Calculated properties

Task: estimate the rev-vdW-DF2 result for Ru(CH3C(O)CHC(CH2)O)(acac)(CO)2 adsorbed on Ru(10-15) (acac: acetylacetonate).
Answer: q_Bader(ads) -2.16 e, work function shift on adsorption at 1 adsorbate per 1.69 nm² -0.26 eV and maximum harmonic vibrational wavenumber of the adsorbate 3068 cm⁻¹